Computed values

| Crystal | Symmetry | Case | Method | Remark | Result |
|---|---|---|---|---|---|
| atomic aluminum adsorbed on the Al-terminated (001) surface of AuAl in the P21/m structure | - | ideal cut, lowest-energy termination, cell with β = 92° | r2SCAN + transition-state theory with r2SCAN vibrations | this method missed its lab check on pure metals' adatoms; its lowest form is Al on Au's site plus Au adatom; may include the magnetism of the slab's underside; this ideal face wouldn't be stable in equilibrium | log10 of the defect's own diffusion coefficient in cm²/s at 300 °C (along [010]) -5.6 |
| a-SiOCN (11 at.% H, Si₄₀O₄₀N₁₈C₁₀H₁₄ supercell) | - | one N2 molecule, at one cell's lowest site, centred 2.78 Å from the nearest atom of the undisturbed glass, closest contact N to H 2.70 Å | r2SCAN+rVV10 | not checked against measurements; the glass is a bond-switching model; for the intact gas, which may also react with the glass | solution energy (from the free gas, negative if bound) -0.28 eV; zero-point correction to the solution energy 0.02 eV |
| freestanding (101)-oriented rutile GeO₂ (P42/mnm) film 6 cation layers thick | - | 2×1 cell, with 2 HCl taken up on each face per 46 Å² cell | one-shot HSE06 on r2SCAN+rVV10 orbitals and geometries | not checked against measurements | surface energy (mean of both faces, relative to the crystal and free HCl at 0 K) 0.72 J/m2; energy relative to the bulk rutile (P42/mnm) phase and free HCl at 0 K 174.2 meV per cation; energy change from the bare film (per HCl taken up, negative if favorable) -1.271 eV |
| HI adsorbate on the Si termination of HfSi(210) (axis convention b < c < a) | - | - | optB88-vdW//rev-vdW-DF2 | the same calculation in rev-vdW-DF2 missed its lab check on binding energies | harmonic free energy of adsorption at 10 Pa (200 °C) 0.33 eV; harmonic free energy of adsorption at 10 Pa (300 °C) 0.55 eV; harmonic free energy of adsorption at 10 Pa (400 °C) 0.76 eV |
| gaseous Al2(C7H13N2)2(Me)4 in the saturated vapor over solid Al2(C7H13N2)2(Me)4 (C7H13N2 has SMILES CC(C)[N-]C1=NCCC1) | - | molecular crystal, space group P21/c, 2 formula units per primitive cell | r2SCAN-D4//rev-vdW-DF2 | the same calculation in rev-vdW-DF2 missed its lab check on differences between like compounds; melting and decomposition are ignored; this method overstates metal-organics' vapor pressures, on average over tenfold | mole fraction (at the temperature where the vapor pressure is 1 Torr) 0.0067 |
| gas-phase reaction VCl4 → VCl3 + Cl | - | - | r2SCAN-D4//PBE0-D3(BJ) | - | bond dissociation enthalpy at 298 K 336.9 kJ/mol |
| an O vacancy with added NH near the interface of amorphous HfO2 on amorphous InGaZn4O7 | - | 0.2 Å into the amorphous HfO2 from interface 1 | r2SCAN | one site in one model; the defect moves or rebonds away from this site; a lower structure may be missing; the passivant doesn't stay bonded at the defect; includes a wider rearrangement of the stack; not checked against measurements | passivation reaction energy (negative if exothermic) exchanging atoms with N2 molecules and H2 molecules (Fermi level at mid-gap of amorphous InGaZn4O7) 1.89 eV; passivation reaction energy (negative if exothermic) from NH3, releasing H2 (Fermi level at mid-gap of amorphous InGaZn4O7) 2.88 eV |
| amorphous 1:1:4 indium-gallium-zinc oxide | - | O atom (bonded to 1 In, 1 Ga and 2 Zn; 2.89 Å from the defect) at an O vacancy (charge +2; the missing O was bonded to 1 In, 1 Ga and 1 Zn; nearest metals In at 2.3 Å, Zn at 2.5 Å, Ga at 2.7 Å, In at 3.4 Å and In at 3.5 Å) | r2SCAN | not checked against measurements; a learned potential made the glass; without the cell's charged background, about 0.2 eV higher per unit of positive charge; with the core hole its sign may differ | initial-state O 1s binding-energy shift (relative to its element's mean in the defect-free film) 0.26 eV; initial-state O 1s binding-energy shift (relative to the same atom without the defect) 0.42 eV |
| freestanding (010)-oriented monoclinic Hf₀.₅Zr₀.₅O₂ (P21/c) thin film with a thickness of 6 cation layers | - | Hf and Zr in alternate planes, with 1 × (O replaced by NH) on each face per 27 Å² cell | one-shot HSE06 on r2SCAN+rVV10 orbitals and geometries | not checked against measurements; sensitive to the arrangement of H | change in ionisation energy from the bare film (from the bulk band edge, mean of both faces) -1.12 eV |
| GaAs (F-43m) with Sn on 3.7% of the Ga sites (8.1×10²⁰ cm⁻³) | - | periodic array of neutral dopants, at the undoped r2SCAN lattice, no spin-orbit coupling | TASK on r2SCAN geometries | the same calculation in HSE06 missed its lab check; the sampled k-points may miss some valleys | Fermi level above the valence band edge 2.133 eV; rise of the absorption edge 0.660 eV |
| CF₃C(O)₂CHC(CF₃)O* fragmentation step giving CHC(CF₃)O* + CF₃C(O)O* on an Ir(111) slab | - | - | harmonic transition-state theory on r2SCAN+rVV10//rev-vdW-DF2 | the same calculation in rev-vdW-DF2 missed its lab check on barriers | log10 of the forward rate constant in s⁻¹ (200 °C) 11.4; log10 of the forward rate constant in s⁻¹ (300 °C) 11.7; log10 of the forward rate constant in s⁻¹ (400 °C) 11.9; log10 of the backward rate constant in s⁻¹ (300 °C, per site at unit coverages) 2.7 |
| β-silicon nitride | - | pair made of substitutional C on the N site and substitutional P on the Si site, charge -1, spin 1/2, on the N site with 3 Si at a mean 1.74 Å, about Cs symmetry, nucleus: N with 1 P at 1.73 Å and 2 Si at 1.73 to 1.75 Å, 1.73 Å from the atom with the most spin | PBEsol on HSE06 geometries | this charge is never the stable one | isotropic ¹⁴N hyperfine coupling a 10.6 MHz; axial ¹⁴N hyperfine coupling b (A∥ = a + 2b) 0.68 MHz; quadrupole coupling eQVzz/h of ¹⁴N -2.64 MHz; net spin on the atom (in its Voronoi cell) 0.021 electrons |
| reduced-density amorphous InGaZnO₄ (ρ = 4.75 g cm⁻³) | - | O atom (neighbours Ga at 1.85 Å (which has 4 O), Zn at 2.00 Å (4 O), In at 2.11 Å (5 O)), defect-free, quenched sample 1, 1 eV broadening, energy scale calibrated to ZnO's measured peak | r2SCAN with half a core hole | not checked against measurements; a learned potential made the glass | peak cross-section of the O K-edge absorption (1st of 3 peaks) 1.13 Mb; peak cross-section of the O K-edge absorption (2nd of 3 peaks) 0.82 Mb; peak cross-section of the O K-edge absorption (3rd of 3 peaks) 0.81 Mb |
| H interstitial near the amorphous HfO₂/amorphous InGaZnO₄ interface | - | 1.0 Å into the amorphous InGaZnO4 from interface 1, bonded to 1 O at charge +1, bonded to 1 In + 1 Zn at charge -1 | TASK | one site in one model; shallow levels aren't counted | stable charge across the gap of amorphous InGaZnO4 1 e |
| RuCpEt(CO)2 adsorbed on amorphous Al2O3 with 7.2 OH per nm² | - | coverage 0.90 per nm², intact | rev-vdW-DF2//r2SCAN+rVV10 | not checked against measurements; one small patch, and a learned potential made the glass; the surface is metastable, as it has a lower form | adsorption energy (negative if bound) -0.88 eV |
| H_ad–Ta_Mo complex, free-standing 2H-phase MoS₂ single layer | - | - | r2SCAN+rVV10 | the same atoms are lower as another defect; not checked against measurements | formation energy when neutral (from bcc Ta, H2 gas and bcc Mo) -0.23 eV |
| orthorhombic Hf0.5Zr0.5O2(100) on amorphous Al2O3 | - | Al atom (bonded to 4 O at 1.75 to 1.79 Å; 3.4 Å into the amorphous Al2O3 from the interface) in a stack | HSE06 | one small model of the interface; the alloy is an ordered stand-in | intrinsic-atomic-orbital (IAO) charge of Al (ground state) 1.36 e |
| gas-phase reaction Ag(OtBu) → Ag(OH) + Me2C=CH2 | - | - | ωB97M-V | not checked against measurements; the program warned about an electronic state | activation enthalpy at 298 K (one step) 224.1 kJ/mol; Gibbs energy of activation at 298 K and 1 bar (one step) 223 kJ/mol; Gibbs energy of activation at 500 K and 1 bar (one step) 222 kJ/mol; Gibbs energy of activation at 700 K and 1 bar (one step) 220 kJ/mol; activation entropy at 298 K and 1 bar (one step) 5 J/(mol K) |
| surface reaction CHCHCHCC(ad) → CHCHCH(ad) + C2(ad) on Si-terminated MoSi₂(101̄1) (hexagonal phase) | - | - | harmonic transition-state theory on r2SCAN+rVV10//rev-vdW-DF2 | the same calculation in rev-vdW-DF2 missed its lab check on barriers | log10 of the forward rate constant in s⁻¹ (200 °C) -11.3; log10 of the forward rate constant in s⁻¹ (300 °C) -7.0; log10 of the forward rate constant in s⁻¹ (400 °C) -4.0; log10 of the backward rate constant in s⁻¹ (300 °C, per site at unit coverages) -2.9 |
| O dangling bond (backed by one Si) with Cl in place of the O near the interface of SiO2 on Si(001) | - | 4.0 Å into the amorphous SiO2 from interface 1 | HSE06 | one site in one model; not checked against measurements | passivation reaction energy (negative if exothermic) exchanging atoms with Cl2 molecules and O2 molecules (Fermi level at mid-gap of Si) 0.17 eV |
| tantalum and nitrogen co-doped monoclinic HfO₂ (P21/c) with cation-site and anion-site dopant fractions of 3.12% and 1.56% respectively | - | stress-free, one quasi-random Hf31TaO63N cell | PBEsol | not checked against measurements | mean optical permittivity 5.05 |
| S in place of one Ni atom 3.8 Å below the Si-terminated NiSi2(111) surface | - | S relaxes off the site | rev-vdW-DF2 | - | height of S above the clean surface's top atoms -2.91 Å; displacement of S from the lattice site 0.90 Å; distance from S to the nearest Si 2.21 Å; Bader charge of S -1.27 e; largest displacement of a host atom 0.73 Å |
| PhSH adsorbed on Ru(0001), with a quarter layer of O in hcp hollows (2×2) | - | coverage 0.99 per nm², reacted: split into C6H5S (on O and Ru) and H (on Ru), 1 S-H bond opened | rev-vdW-DF2 | not checked against measurements; other products may be lower | reactive adsorption energy from the gas (negative if exothermic) -2.44 eV |
| the gas-phase dissociation AsO2F⁻ → AsOF⁻ + O | - | - | ωB97M-V//ωB97X-D3(BJ) | not checked against measurements | dissociation energy at 0 K 4.18 eV |
| Si(001)-(2×1):Cl at an in-plane strain of +3.0% | - | reaction SiCl2(g) + Cl* → SiCl3* (insertion in a surface bond) at a surface Si atom, 2.51 nm² cell | rev-vdW-DF2//r2SCAN+rVV10 | not checked against measurements | activation barrier (from the adsorbed state) 0.30 eV; transition-state energy (relative to the separated reactants) 0.06 eV; reverse barrier 1.54 eV; overall barrier (largest rise from any state to a later one) 0.30 eV |
| AlN(101̄0) surface passivated with one fluorine atom on every top-layer aluminum and one hydrogen atom on every top-layer nitrogen | - | etch step *AlF + *NH + HF(g) + H2O(g) → *AlF-F + *NH-H + H2O(g) (HF splitting its H-F bond over AlF and NH, with H2O as the proton's relay), 0.93 nm² cell | rev-vdW-DF2//r2SCAN+rVV10 | not checked against measurements | co-adsorption energy of both molecules before reaction (negative if bound) -1.11 eV; reaction energy (from the separated reactants to the separated products) 0.99 eV; reaction energy (from the separated reactants to the adsorbed products, before desorption) 0.36 eV; desorption energy of the gaseous product 0.63 eV |
| aqueous [Ba(OH)₂(H₂O)₅] complex | - | distorted capped trigonal prismatic, singlet | B3LYP-D4/C-PCM with no outer waters | - | highest harmonic wavenumber 3849 cm-1 |
| amorphous In-Zn oxide (In:Zn = 1:3) | - | Zn atom (bonded to 4 O at 1.92 to 2.01 Å), defect-free, quenched sample 3 | r2SCAN with semicore states | such values missed their lab check; a learned potential made the glass; the sign means little, as η is near 1 | quadrupole coupling C_Q of ⁶⁷Zn 13.5 MHz |
| ZrB2 | P6/mmm | AlB2-type structure, in shear on (10-10) along [0001], other stresses relaxed | r2SCAN | - | lowest phonon frequency (over a small supercell's wavevectors without the translations, negative if imaginary, at 24.5% shear strain) 2.33 THz |
| gas-phase reaction Si(OMe)3(dmp) → Si(OMe)3 + dmp | - | dmp: 3-dimethylaminopropyl | ωB97M-V//PBE0-D3(BJ) | not checked against measurements | bond dissociation enthalpy at 298 K 405.8 kJ/mol; Gibbs energy of reaction at 298 K and 1 bar 339 kJ/mol; Gibbs energy of reaction at 500 K and 1 bar 293 kJ/mol; Gibbs energy of reaction at 700 K and 1 bar 247 kJ/mol |
| gaseous AsH2(OMe) | - | name: methoxyarsine | B2GP-PLYP-D3(BJ)//ωB97X-D3(BJ) | not checked against measurements; the ion is at best metastable | adiabatic electron affinity -0.42 eV; anion vertical detachment energy 0.60 eV |
| hexagonal Rh₂Al₅ | P6₃/mmc | - | rev-vdW-DF2 | - | volume 15.3 Å³/atom |